{"compound": "(0001) surface of β-Si3N4 carrying 6.0 fluorine atoms and 6.0 NH groups per nm², following HF adsorption to a coverage of 4.0 nm⁻²", "system": "simulation cell with a 1.50 nm² cross-section parallel to the surface", "method": "r2SCAN+rVV10", "remark": "a rebuilt layer, which a real surface needn't reach", "E_CBM − E_vac for the slab's top half [eV]": -0.83}